DFT results

| Formula | Case | Theory | Remark | Result |
|---|---|---|---|---|
| O vacancy plus added NH near the interface between amorphous HfO2 and the amorphous InGaZn4O7 beneath it | d_int = 0.2 Å (in a-HfO2, from interface #1) | TASK | one site in one model; the glass itself may hold the carrier; the passivant doesn't stay bonded at the defect; the defect moves or rebonds away from this site; includes a wider rearrangement of the stack; its depth differs with its charge; the same calculation in HSE06 missed its lab check | transition level above valence band of amorphous InGaZn4O7 (+4/+3) 0.62 eV |
| Ga on Al's site near the interface of amorphous Al2O3 on amorphous InGaZn4O7 | 1.8 Å into the amorphous Al2O3 from interface 2, at a site bonded to 5 O | r²SCAN | one site in one model; one charge is only metastable; the glass itself may hold the carrier; involves a charge at which the stack's own anions bond to each other; not converged with the cell's size; the same calculation in HSE06 missed its lab check | transition level above valence band of amorphous InGaZn4O7 (+2/0) -0.32 eV |